Relaxed structures from a DFT study of La on Ca's site next to a vacancy of Ca in CaF2 (Fm-3m)

They can include metastable forms and reference structures, such as a clean host or a free molecule. Learned potentials proposed many of the starting structures, and made any amorphous part.

A periodic cell (Ca38F80La, charge -1), relaxed in HSEsol:
119
Lattice="-5.3992 8.0988 8.0988 -8.0988 8.0988 -5.3992 -8.0988 -5.3992 8.0988" pbc="T T T"
F -6.73 6.743 -3.983
Ca -8.099 5.35 -2.65
F -9.449 6.729 -1.36
F -9.445 9.411 -1.357
F -6.713 4.045 -1.341
F -4.047 4.056 -1.349
F -6.748 6.74 -1.327
Ca -8.074 2.689 0.009
Ca -2.729 2.747 0.006
Ca -10.839 5.347 0.003
Ca -5.389 5.409 0.027
Ca -8.101 8.077 0.018
Ca -10.797 10.773 0.005
F -6.705 1.344 1.349
F -4.024 1.345 1.349
F -9.389 4.033 1.341
F -9.459 6.736 1.348
F -12.16 6.816 1.339
F -9.449 9.411 1.348
F -12.144 12.089 1.345
F -1.354 1.359 1.362
F -6.72 4.048 1.352
F -4.044 4.053 1.354
F -6.753 6.742 1.362
F -12.159 9.455 1.357
F -12.02 4.196 1.505
Ca -8.098 0.014 2.687
Ca -2.737 -0.023 2.744
Ca -10.835 2.7 2.661
Ca -5.389 2.703 2.697
Ca -13.447 5.439 2.671
Ca -8.113 5.394 2.69
Ca -10.819 8.099 2.683
Ca -13.51 10.81 2.703
F -6.748 -1.269 4.049
F -4.052 1.346 4.046
F -9.455 1.354 4.039
F -6.754 1.387 4.041
F -6.755 4.049 4.033
F -9.462 4.059 4.043
F -9.495 6.749 4.039
F -14.85 9.448 4.049
F -9.493 9.45 4.037
F -4.07 -1.3 4.068
F -12.17 1.35 4.116
F -12.176 4.048 4.115
F -4.041 3.981 4.052
F -14.83 4.055 4.117
F -14.853 6.743 4.058
F -12.155 6.767 4.055
F -6.83 6.751 4.07
F -12.164 9.461 4.052
F -14.85 12.161 4.052
F -12.147 12.157 4.057
F -14.852 14.834 4.055
Ca -5.374 5.367 5.342
Ca -10.793 0.008 5.389
Ca -5.413 0.032 5.4
Ca -8.113 2.709 5.379
Ca -10.82 5.393 5.391
Ca -13.507 8.108 5.408
Ca -8.17 8.097 5.352
Ca -16.233 10.787 5.443
Ca -10.802 10.8 5.397
Ca -13.458 2.698 5.466
Ca -16.198 5.441 5.453
F -17.4 9.303 6.617
F -17.403 12.284 6.605
F -6.749 -1.27 6.745
F -9.448 1.348 6.719
F -6.762 1.396 6.748
F -9.46 4.046 6.72
F -6.761 4.072 6.744
F -9.468 6.742 6.747
F -6.815 6.752 6.73
F -12.114 9.44 6.747
F -6.848 -3.855 6.847
F -9.455 -1.352 6.752
F -12.141 1.34 6.764
F -14.852 4.047 6.776
F -12.148 4.055 6.767
F -17.557 6.687 6.774
F -12.155 6.747 6.753
F -14.844 6.75 6.76
F -14.778 9.451 6.759
F -9.453 9.454 6.752
F -14.78 12.123 6.764
Ca -8.102 0.012 8.104
Ca -10.799 2.691 8.101
Ca -13.497 5.4 8.127
Ca -8.145 5.352 8.099
Ca -16.223 8.14 8.107
Ca -10.795 8.084 8.107
F -9.457 1.349 9.392
F -12.143 1.357 9.411
F -12.145 4.04 9.409
F -9.461 4.032 9.389
F -17.547 6.667 9.449
F -9.434 6.742 9.45
F -14.781 9.455 9.439
F -9.445 -1.36 9.458
F -14.852 4.042 9.461
F -14.845 6.747 9.456
F -12.142 6.75 9.45
F -20.341 9.266 9.546
F -17.408 9.293 9.604
La -21.54 10.8 10.743
Ca -10.794 0.047 10.847
Ca -13.467 2.699 10.845
Ca -16.19 5.387 10.791
Ca -10.804 5.353 10.843
Ca -18.837 8.061 10.769
F -12.302 1.205 12.025
F -12.308 4.201 12.026
F -14.851 6.763 12.136
F -14.925 4.05 12.175
F -17.533 6.732 12.157
Ca -13.473 5.444 13.442
F -14.909 4.059 14.831
